{"formula": "interstitial C near the interface of SiO2 on 4H-SiC(1-100)", "case": "1.0 Å into the amorphous SiO2 from interface 2, bonded to 1 C + 1 O at charge +2, bonded to 1 C + 1 O + 1 Si at charge -2", "xc": "HSE06", "remark": "one site in one model", "M_tot (spin) for charge state -1 [μB]": 1, "nearest-neighbour distance of the C atom (C–O), q = -1 [Å]": 1.315, "IAO charge of the C atom, charge state -1 [e]": -0.17, "largest atomic Hirshfeld spin population, on C, charge state -1 [μB]": 0.42}
{"formula": "interstitial O near the interface of amorphous ZrO2 on amorphous Al2O3", "case": "4.3 Å into the amorphous ZrO2 from interface 1, bonded to 1 O + 2 Zr at charge +2, bonded to 3 Zr at charge -2", "xc": "HSE06", "remark": "one site in one model; its depth differs with its charge", "M_tot (spin) for charge state +1 [μB]": 1, "shortest interatomic distance from the O atom to a bonded neighbor, O, charge state +1 [Å]": 1.282, "IAO charge of the O atom, charge state +1 [e]": -0.19, "largest atomic Hirshfeld spin population, on O, charge state +1 [μB]": 0.47}
{"formula": "SH-treated Ga dangling bond (N3 back-bonded) near the Si3N4/GaN interface on the polar faces", "case": "0.6 Å into the GaN from interface 1, the Ga face, (0001), of GaN against Si3N4", "xc": "HSE06", "remark": "one site in one model", "M_tot (spin) for charge state +1 [μB]": 1, "largest atomic Hirshfeld spin population, on N, charge state +1 [μB]": 0.38}
{"formula": "interstitial O near the interface of Al2SiO5 on GaN(0001)", "case": "3.1 Å into the amorphous Al2SiO5 from interface 2, the N face, (000-1), of GaN against Al2SiO5, bonded to 1 Al + 1 O at charge +1, bonded to 1 Al + 1 Si at charge -2", "xc": "HSE06", "remark": "one site in one model", "M_tot (spin) for charge state +1 [μB]": 1, "shortest interatomic distance from the O atom to a bonded neighbor, O, charge state +1 [Å]": 1.301, "IAO charge of the O atom, charge state +1 [e]": -0.12, "largest atomic Hirshfeld spin population, on O, charge state +1 [μB]": 0.55}
{"formula": "an Al vacancy near the interface of pseudomorphic Al0.5Ga0.5N on GaN(0001)", "case": "1.0 Å into the Al0.5Ga0.5N from interface 2, the N face, (000-1), of GaN against Al0.5Ga0.5N, at a site bonded to 4 N", "xc": "HSE06", "remark": "one site in one model", "M_tot (spin) for charge state -2 [μB]": 1, "shortest N···N separation across the vacancy, charge state -2 [Å]": 3.47, "largest atomic Hirshfeld spin population, on N, charge state -2 [μB]": 0.74}
{"formula": "an O vacancy with added 2 H near the interface of amorphous La2O3 on amorphous SiO2", "case": "6.0 Å into the amorphous SiO2 from interface 1", "xc": "HSE06", "remark": "one site in one model", "M_tot (spin) for charge state +1 [μB]": 1, "largest atomic Hirshfeld spin population, on Si, charge state +1 [μB]": 0.68}
{"formula": "interstitial O near the interface of orthorhombic HfO2(100) on amorphous SiO2", "case": "4.8 Å into the amorphous SiO2 from interface 1, bonded to 2 Si at charge 0, bonded to 2 Si at charge -2", "xc": "HSE06", "remark": "one site in one model; the defect moves or rebonds away from this site; its depth differs with its charge", "M_tot (spin) for charge state -2 [μB]": 0.00, "nearest-neighbour distance of the O atom (O–Si), q = -2 [Å]": 1.599, "IAO charge of the O atom, charge state -2 [e]": -0.92}
{"formula": "Al on P's site in free-standing monolayer phosphorene", "xc": "HSE06", "remark": "such sites, shapes and spins missed their lab check", "overall spin moment when the charge is 0 [μB]": 0.0, "Al–P bond length to the nearest neighbor (q = 0) [Å]": 2.33, "Bader net charge on aluminum in charge state 0 [e]": 2.00, "overall spin moment when the charge is -1 [μB]": 1, "Al–P bond length to the nearest neighbor (q = -1) [Å]": 2.37, "Bader net charge on aluminum in charge state -1 [e]": 1.68}
{"formula": "interstitial-type C defect near the boundary of non-crystalline Al2O3 on non-crystalline InGaZn4O7", "case": "0.1 Å into the amorphous Al2O3 from interface 2, bonded to 2 O + 1 Zn at charge +3, bonded to 1 Ga + 1 O + 1 Zn at charge 0", "xc": "HSE06", "remark": "one site in one model; the defect moves or rebonds away from this site", "M_tot (spin) for charge state +2 [μB]": 0.00, "nearest-neighbour distance of the C atom (C–O), q = +2 [Å]": 1.277, "IAO charge of the C atom, charge state +2 [e]": 0.13}
{"formula": "interstitial O near the β-Ga2O3(-201)/a-Al2O3 interface", "case": "3.1 Å into the amorphous Al2O3 from interface 1, bonded to 2 Al + 1 O at charge +2, bonded to 3 Al at charge -2", "xc": "HSE06", "remark": "one site in one model; its depth differs with its charge", "M_tot (spin) for charge state +1 [μB]": 1, "shortest interatomic distance from the O atom to a bonded neighbor, O, charge state +1 [Å]": 1.286, "IAO charge of the O atom, charge state +1 [e]": -0.14, "largest atomic Hirshfeld spin population, on O, charge state +1 [μB]": 0.51}
{"formula": "Ga-site vacancy close to the Al2O3/In0.5Ga0.5As(001) interface (As-terminated substrate)", "case": "2.4 Å into the In0.5Ga0.5As from interface 2, the lower As-terminated (001) face of In0.5Ga0.5As against Al2O3, at a site bonded to 4 As", "xc": "HSE06", "remark": "one site in one model; the defect moves or rebonds away from this site", "M_tot (spin) for charge state +1 [μB]": 0.00, "shortest As···As separation across the vacancy, charge state +1 [Å]": 2.41}
{"formula": "V_Si near the interface of HfO2-capped SiO2 on Si(001)", "case": "3.0 Å into the Si from interface 1, the upper (001) face of Si against SiO2, at a site bonded to 4 Si", "xc": "HSE06", "remark": "one site in one model", "M_tot (spin) for charge state +1 [μB]": 1, "shortest Si···Si separation across the vacancy, charge state +1 [Å]": 2.85, "largest atomic Hirshfeld spin population, on Si, charge state +1 [μB]": 0.55}